Simulation summary

[SevenNet-l3i5 (machine-learned potential)] GaO (010) surface (#71), t_film = 4.0 Å: surface energy per unit area = 0.25 J m⁻²
[DFT (PBEsol)] MgPbS₂ (100) surface (#12), t_film = 22.5 Å: surface energy per unit area = 0.22 J m⁻²
[HSE06 hybrid DFT] La2Ag2SiSn (P3m1), (11-20) surface, 4.6 Å film (remark: doubtful: it includes the strain energy of another functional's geometry): surface energy per unit area = 1.01 J m⁻²
[HSE06 hybrid DFT] Sr2PbO4-type GeMn₂O₄ (010) surface, t_film = 9.3 Å (remark: not the ground state): surface energy per unit area = 1.05 J m⁻²
[DFT-LDA] K2CdGeO4 (I-4), (100) surface, 5.9 Å film (remark: doubtful: it includes the strain energy of another functional's geometry): surface energy per unit area = 0.45 J m⁻²
[vdW-DF-cx] Br₂Cr (001) surface (#136), t_film = 3.7 Å (remark: doubtful: it includes the strain energy of another functional's geometry): surface energy per unit area = 0.38 J m⁻²
[BLYP+D3(BJ)] CN (Pnnm), (010) surface, 10.6 Å film (remark: doubtful: it includes the strain energy of another functional's geometry): surface energy per unit area = 2.34 J m⁻²
[DFT (PBEsol)] Ca₂CrN₃ (100) surface (#2), t_film = 14.1 Å: surface energy per unit area = 1.11 J m⁻²